Computed values

crystal  system  functional  remark  Maxwellian electron-impact ionization rate coefficient at T_e = 2 eV [m³/s]  Maxwellian electron-impact ionization rate coefficient at T_e = 3 eV [m³/s]  Maxwellian electron-impact ionization rate coefficient at T_e = 5 eV [m³/s]  Maxwellian electron-impact ionization rate coefficient at T_e = 10 eV [m³/s]
gaseous Ru(CO)2  name: dicarbonylruthenium  binary-encounter-Bethe (BEB) theory on Hartree-Fock orbitals with an ωB97M-V threshold  not checked against measurements; Hartree-Fock's electronic state may differ from DFT's  7e-16  3.9e-15  1.9e-14  8.4e-14
gaseous B(GeH3)Cl2  name: dichloro(germyl)borane  binary-encounter-Bethe (BEB) theory on Hartree-Fock orbitals with an ωB97M-V threshold  not checked against measurements  2.1e-16  2.1e-15  1.5e-14  8.5e-14
gaseous C2H5Cl  name: chloroethane  binary-encounter-Bethe (BEB) theory on Hartree-Fock orbitals with an ωB97M-V threshold  not checked against measurements  1.6e-16  1.5e-15  1.1e-14  5.9e-14
gaseous (CF3CO)2O  name: trifluoroacetic anhydride  binary-encounter-Bethe (BEB) theory on Hartree-Fock orbitals with an ωB97M-V threshold  not checked against measurements  3.1e-17  4.4e-16  5.2e-15  4.7e-14
gaseous ReOF  name: fluorooxorhenium  binary-encounter-Bethe (BEB) theory on Hartree-Fock orbitals with an ωB97M-V threshold  not checked against measurements; Hartree-Fock's electronic state may differ from DFT's  1.6e-16  1.3e-15  8.1e-15  4.3e-14
gaseous IrCp(CO)(SMe2)  name: carbonyl(cyclopentadienyl)(dimethyl sulfide)iridium  binary-encounter-Bethe (BEB) theory on Hartree-Fock orbitals with an ωB97M-V threshold  not checked against measurements; Hartree-Fock's electronic state may differ from DFT's  1.8e-15  9.4e-15  4.7e-14  2.1e-13
gaseous IrCl2Br2  name: dibromodichloroiridium  binary-encounter-Bethe (BEB) theory on Hartree-Fock orbitals with an ωB97M-V threshold  not checked against measurements; its ionization threshold is unsure; Hartree-Fock's electronic state may differ from DFT's; a ground state's spin is unsure  3.2e-16  3.1e-15  2.2e-14  1.2e-13
gaseous MgHEt  name: ethylhydridomagnesium  binary-encounter-Bethe (BEB) theory on Hartree-Fock orbitals with an ωB97M-V threshold  not checked against measurements  4.8e-16  3.2e-15  1.8e-14  7.9e-14
gaseous NbF2Cl  name: chlorodifluoroniobium  binary-encounter-Bethe (BEB) theory on Hartree-Fock orbitals with an ωB97M-V threshold  not checked against measurements; Hartree-Fock's electronic state may differ from DFT's  1.9e-16  1.5e-15  1e-14  5.5e-14
gaseous RhCp(cod)  name: (1,5-cyclooctadiene)(cyclopentadienyl)rhodium  binary-encounter-Bethe (BEB) theory on Hartree-Fock orbitals with an ωB97M-V threshold  not checked against measurements; Hartree-Fock's electronic state may differ from DFT's  1.5e-15  9.4e-15  5.2e-14  2.5e-13
gaseous InCl(NEtMe)  name: chloro(ethylmethylamido)indium  binary-encounter-Bethe (BEB) theory on Hartree-Fock orbitals with an ωB97M-V threshold  not checked against measurements  6.5e-16  4.5e-15  2.6e-14  1.3e-13
gaseous BMeCl  name: chloro(methyl)boron  binary-encounter-Bethe (BEB) theory on Hartree-Fock orbitals with an ωB97M-V threshold  not checked against measurements  3.2e-16  2e-15  1.1e-14  5.7e-14
gaseous RuOBr2  name: dibromooxoruthenium  binary-encounter-Bethe (BEB) theory on Hartree-Fock orbitals with an ωB97M-V threshold  not checked against measurements; Hartree-Fock's electronic state may differ from DFT's; a ground state's spin is unsure  3.2e-16  2.7e-15  1.8e-14  9.1e-14
gaseous GeF2Br  name: bromodifluorogermyl radical  binary-encounter-Bethe (BEB) theory on Hartree-Fock orbitals with an ωB97M-V threshold  not checked against measurements  1.2e-16  1.1e-15  8.4e-15  4.9e-14
gaseous TiCl2(NH3)  name: amminedichlorotitanium  binary-encounter-Bethe (BEB) theory on Hartree-Fock orbitals with an ωB97M-V threshold  not checked against measurements; Hartree-Fock's electronic state may differ from DFT's  4.7e-16  3.4e-15  2e-14  9.8e-14
gaseous Al(NH2)2  name: diamidoaluminium  binary-encounter-Bethe (BEB) theory on Hartree-Fock orbitals with an ωB97M-V threshold  not checked against measurements  6.2e-16  3.4e-15  1.6e-14  6.9e-14
gaseous PH2(OiPr)  name: isopropoxyphosphine  binary-encounter-Bethe (BEB) theory on Hartree-Fock orbitals with an ωB97M-V threshold  not checked against measurements  2.5e-16  2.2e-15  1.5e-14  8.4e-14
gaseous InOBr  name: bromooxoindium  binary-encounter-Bethe (BEB) theory on Hartree-Fock orbitals with an ωB97M-V threshold  not checked against measurements  3.4e-16  2.5e-15  1.5e-14  7.2e-14
gaseous SiH3(OCH2CF3)  name: (2,2,2-trifluoroethoxy)silane  binary-encounter-Bethe (BEB) theory on Hartree-Fock orbitals with an ωB97M-V threshold  not checked against measurements  8.5e-17  9.3e-16  8.1e-15  5.5e-14
gaseous ReF  name: rhenium monofluoride  binary-encounter-Bethe (BEB) theory on Hartree-Fock orbitals with an ωB97M-V threshold  not checked against measurements; its ionization threshold is unsure; Hartree-Fock's electronic state may differ from DFT's; a ground state's spin is unsure  3.5e-16  2.1e-15  1.1e-14  4.8e-14
gaseous PH2(NHtBu)  name: (tert-butylamino)phosphine  binary-encounter-Bethe (BEB) theory on Hartree-Fock orbitals with an ωB97M-V threshold  not checked against measurements  4.7e-16  3.5e-15  2.2e-14  1.2e-13
gaseous RuCpCl  name: chloro(cyclopentadienyl)ruthenium  binary-encounter-Bethe (BEB) theory on Hartree-Fock orbitals with an ωB97M-V threshold  not checked against measurements; Hartree-Fock's electronic state may differ from DFT's  7.1e-16  4.9e-15  2.8e-14  1.3e-13
gaseous ScFCl2  name: dichlorofluoroscandium  binary-encounter-Bethe (BEB) theory on Hartree-Fock orbitals with an ωB97M-V threshold  not checked against measurements; Hartree-Fock's electronic state may differ from DFT's  1.3e-16  1.4e-15  1.1e-14  6.4e-14
gaseous WCl5(C2H4)  name: pentachloro(ethylene)tungsten  binary-encounter-Bethe (BEB) theory on Hartree-Fock orbitals with an ωB97M-V threshold  not checked against measurements; its ionization threshold is unsure; Hartree-Fock's electronic state may differ from DFT's  3.9e-16  3.7e-15  2.8e-14  1.6e-13
gaseous ReBr2  name: rhenium dibromide  binary-encounter-Bethe (BEB) theory on Hartree-Fock orbitals with an ωB97M-V threshold  not checked against measurements; Hartree-Fock's electronic state may differ from DFT's  4.6e-16  3.6e-15  2.2e-14  1e-13
gaseous AlH2(NCO)  name: dihydrido(isocyanato)aluminium  binary-encounter-Bethe (BEB) theory on Hartree-Fock orbitals with an ωB97M-V threshold  not checked against measurements  1.2e-16  1.2e-15  8.5e-15  4.8e-14
gaseous NbOF  name: fluorooxoniobium  binary-encounter-Bethe (BEB) theory on Hartree-Fock orbitals with an ωB97M-V threshold  not checked against measurements; Hartree-Fock's electronic state may differ from DFT's  3.1e-16  1.8e-15  9.8e-15  4.6e-14
gaseous In(O)Me  name: methyloxoindium  binary-encounter-Bethe (BEB) theory on Hartree-Fock orbitals with an ωB97M-V threshold  not checked against measurements  4.7e-16  2.9e-15  1.5e-14  6.8e-14
gaseous RuCl(CO)  name: carbonylchlororuthenium  binary-encounter-Bethe (BEB) theory on Hartree-Fock orbitals with an ωB97M-V threshold  not checked against measurements; Hartree-Fock's electronic state may differ from DFT's; a ground state's spin is unsure  3.3e-16  2.5e-15  1.6e-14  7.7e-14
gaseous Li(OAc)  name: (acetato)lithium  binary-encounter-Bethe (BEB) theory on Hartree-Fock orbitals with an ωB97M-V threshold  not checked against measurements  1.4e-16  1.3e-15  9.2e-15  5.2e-14
gaseous GaCl(OH)2  name: chlorodihydroxogallium  binary-encounter-Bethe (BEB) theory on Hartree-Fock orbitals with an ωB97M-V threshold  not checked against measurements  8.2e-17  9.6e-16  8.1e-15  5e-14
gaseous WOF4(OMe2)  name: (dimethyl ether)tetrafluorooxotungsten  binary-encounter-Bethe (BEB) theory on Hartree-Fock orbitals with an ωB97M-V threshold  not checked against measurements; Hartree-Fock's electronic state may differ from DFT's  5.5e-17  7.4e-16  7.8e-15  6.2e-14